{"formula": "Cd4HgS2Se3", "sg": "R3m", "case": "(11-20)-oriented surface, 8.5 Å thick film", "xc": "DFT-HSE06", "calculated band gap [eV]": 2.11}
{"formula": "vanadium silver sulfide (V4AgS8)", "sg": "I-4m2", "case": "(001)-oriented surface, 9.6 Å thick film", "xc": "PBEsol+DMFT", "largest lasting moment of a d shell in the paramagnet [μB]": 1.213, "largest instantaneous moment of a d shell [μB]": 2.102, "mass enhancement of the quasiparticles": 2.070}